First-principles data

monolayer Al2Se2Te in the α-In2Se3 structure with atomic sequence Se–Al–Se–Al–Te from bottom to top (the polar form is the one with its fourfold metal below, uniform polarization reversal at fixed lattice, at the transition state) was studied in r2SCAN+rVV10 (remark: not checked against measurements), where its d_min(Al–Se) for Al with CN = 6 equals 2.43 Å, its longest Al–Se bond length (6-fold coordinated Al) equals 3.36 Å, its d_min(Al–Te) for Al with CN = 6 equals 2.60 Å and its longest Al–Te bond length (6-fold coordinated Al) equals 2.66 Å.